Computed values

DD-PBE0 on HSE06 geometries gives Cu on the Zn site paired with a Zn-site vacancy in wurtzite ZnO (charge +1, spin 2, about C1 symmetry, nucleus: Cu with 4 O at 1.82 to 1.94 Å, part of the defect and with the most spin) (remark: transition-metal guests' couplings missed their lab check; the ground state is unsure; sensitive to the k-mesh; the orbital term is left out, and may be large) an axial hyperfine parameter b of copper-63 (A∥ = a_iso + 2b) of -18.7 MHz.
r2SCAN+rVV10 gives the reaction [CO2]H* + RuO4 → [CO2]ORuO2(OH)* at a full inhibitor layer of HCOOH (bound by HCOOH + OH* → CHO2* + H2O; 4.1 per nm²), less one molecule per cell, on amorphous SiO2 film surface with an areal OH density of 4.1/nm² (lateral cell area: 1.45 nm²) (remark: not checked against measurements; one patch of a glass that a learned potential made; the reference layer relaxed to a lower form; the slab has a lower form) an E_TS relative to the separated reactants of 0.19 eV, a reaction barrier from the adsorbed state of 0.91 eV and a reaction energy before product desorption, relative to the separated reactants of -1.84 eV.
ωB97M-V/SMD//B3LYP-D4 gives the third transition state in the aqueous cleavage of the Si-N bond of Si(OH)2-NH in the ring Si(OH)2NH(SiH2NH)3 (a cluster model of silicon nitride) by water (helped by H3PO4) (3 further explicit waters, etchant at 1 mol/L, associative path; at this point: Si-N breaks) a Wiberg bond index of the Si–N bond to the leaving group of 0.19, an IAO net charge q(Si) of the central atom of 1.84 e and an IAO charge q(N) of the leaving atom of -0.99 e.
harmonic transition-state theory on optB88-vdW//rev-vdW-DF2 gives CH3CCHC(CH)O(a) → CH3CCHC(C)O(a) + H(a) on the Mo(321) facet (remark: the same calculation in rev-vdW-DF2 missed its lab check on barriers) a decadic logarithm of the forward rate coefficient in s⁻¹ at 200 °C of 10.3, a decadic logarithm of the forward rate coefficient in s⁻¹ at 300 °C of 10.8, a decadic logarithm of the forward rate coefficient in s⁻¹ at 400 °C of 11.2 and a log10 of the backward rate constant in site⁻¹ s⁻¹ at 300 °C and unit coverages of 4.0.
rev-vdW-DF2 gives CH3NH(a) → CH3N(a) + H(a) on the Ru(10-11) facet (remark: this method missed its lab check) a reaction barrier measured from the adsorbed reactant of 0.71 eV.
r2SCAN ΔSCF predicts that an O atom (neighbours Zn at 1.94 Å (which has 4 O), Zn at 1.97 Å (4 O), Zn at 2.07 Å (4 O), In at 2.14 Å (6 O)) in amorphous In-Zn oxide (In:Zn = 1:2) (defect-free, quenched sample 2) (remark: not checked against measurements; a learned potential made the glass) has an O 1s core-level binding energy shift relative to the O average in the defect-free film of 0.46 eV.
r2SCAN on HSE06 geometries gives Fe on Ga's site in InGaZnO4 (P2/m) (Ga and Zn ordered in rows, charge +1, spin 2, about Cs symmetry, nucleus: O with 1 Fe at 1.83 Å and 2 Zn at 2.00 Å, 1.83 Å from the atom with the most spin) (remark: in a test radical the isotropic part was over 25% off the all-electron value) an isotropic hyperfine parameter a for ¹⁷O of -15.8 MHz and an A_dip(¹⁷O) (A∥ = A_iso + 2A_dip) of 1.15 MHz.
PBEsol (partly with r2SCAN force constants) + T-matrix and Boltzmann transport gives interstitial W in zinc-blende GeSi (F-43m) (ordered model, neutral, 1e20 defects/cm³) (remark: the same calculation in r2SCAN missed its lab check; from a small supercell, whose images affect the defect strongly; the real, disordered material conducts heat much less well; the force constants are rough) a drop in κ_lat at T = 300 K of 71 % and a thermal resistivity increment ΔW (300 K) of 23 m K/kW.